DFT results

[AM05] trigonal Ge₃S₂Se [P-3m1]: ΔHf = -0.26 eV/atom
[PBE+D3(BJ)] trigonal Al₄N₃Sb [P3m1] (remark: doubtful: the cell may not be fully relaxed): ΔHf = -0.64 eV/atom